{"compound": "B3N2P", "space_group": "Cm", "system": "+2.4% uniaxial strain along [010]", "method": "DFT-PBEsol", "volume per atom [Å³ per atom]": 8}
{"compound": "Ni", "space_group": "Fm-3m", "method": "DFT (LDA)", "magnetization M [μ_B/atom]": 0.6, "observed": "saturation moment per atom 0.61 μB (fcc, 298 K)"}
{"compound": "ordered MgGe0.5Si0.5O3", "space_group": "R3, No. 146", "method": "DFT-r2SCAN", "harmonic mean of the directional hole effective masses [mₑ]": 2.284}
{"compound": "Sr2ScBiO6", "space_group": "P4/mmm", "method": "SevenNet-0 (machine-learned potential)", "remark": "without LO-TO splitting", "highest-frequency Γ mode without LO–TO splitting [cm⁻¹]": 642}
{"compound": "Ca2CuO3 (dicalcium cuprate)", "space_group": "Immm, No. 71", "system": "strained +1.2% in shear between [001] and [100]", "method": "SCAN", "density of states within about 0.2 eV of the Fermi energy [states/eV per atom]": 0.115}
{"compound": "GaIn2P3", "space_group": "P3m1, No. 156", "method": "GW (G0W0@PBE)", "theoretical electronic band gap [eV]": 1.0}
{"compound": "ordered BiTe0.5Se0.5", "space_group": "P3m1, No. 156", "system": "under biaxial strain of +1% in the (0001) plane", "method": "PBE+D3(BJ)", "a-axis length [Å]": 4.367, "lattice parameter c [Å]": 22.89, "density ρ [g/cm³]": 8.227, "average nearest-neighbor distance ⟨d_NN⟩ [Å]": 3.027, "d_min(Se–first shell) [Å]": 2.913, "longest Se–X distance (X = first-shell neighbor) [Å]": 3.126}
{"compound": "tetragonal strontium magnesium tungstate", "method": "DFT-PBE", "electron effective mass m* [mₑ]": 1.24}
{"compound": "Ga7AlP3As5", "space_group": "Cm", "system": "-0.8% biaxial strain in the (001) plane", "method": "GFN1-xTB (tight binding)", "E_strained − E_unstrained [meV atom⁻¹]": 0.997, "average in-plane stress (tensile positive) [GPa]": -0.870}
{"compound": "Ta2CSi", "space_group": "R-3m", "method": "DFT-PBEsol", "a-axis length [Å]": 3.108, "lattice parameter c [Å]": 19.76, "density ρ [g/cm³]": 12.11, "average nearest-neighbor distance ⟨d_NN⟩ [Å]": 2.308}
{"compound": "L21 SnMnNi2", "method": "CHGNet 0.3.0 (machine-learned potential)", "remark": "without LO-TO splitting", "highest-frequency Γ mode without LO–TO splitting [cm⁻¹]": 137}
{"compound": "Fe2BiTiO6", "space_group": "R3, No. 146", "method": "DFT-PBE", "density of states within about 0.2 eV of the Fermi energy [states/eV per atom]": 0.734, "spin polarization ratio near the Fermi energy [%]": 20.61, "maximum spin magnetic moment on a single atom [Bohr magnetons]": 3.528}